DFT results

* clean (0001) facet of Ru, reaction [CHO2]* + Hf(NMe2)4 → NMe2* + [CHO2]Hf(NMe2)3* (Hf(NMe2)4 = tetrakis(dimethylamido)hafnium) at a full inhibitor layer of HCOOH (bound by HCOOH → CHO2* + ½ H2; 7.6 per nm²), 1.57 nm² surface unit cell: r²SCAN+rVV10 (remark: an inhibitor lifts off the surface, over an unknown barrier; includes a rearrangement of the surface) reacting Hf-O distance at the transition state 2.13 Å, reacting Hf-N distance at the transition state 2.77 Å, reacting N-Ru distance at the transition state 2.88 Å
* NH2/NH-terminated amorphous Si3N4 (4.3 NH2/nm², 4.3 NH/nm²), reaction [C2H3O2]* + HfCpCl3 → Cl* + [C2H3O2]Hf(C5H5)Cl2 (HfCpCl3 = trichloro(cyclopentadienyl)hafnium) at a full inhibitor layer of acetic acid (bound by AcOH + NH2* → C2H3O2* + NH3; 4.3 per nm²), less one molecule per cell,, 1.16 nm² surface unit cell: r²SCAN+rVV10 (remark: one patch of a glass that a learned potential made; the slab has a lower form) reacting Hf-O distance at the transition state 2.26 Å, reacting Cl-Si distance at the transition state 2.33 Å, reacting Hf-Cl distance at the transition state 2.60 Å, reacting O-Si distance at the transition state 2.23 Å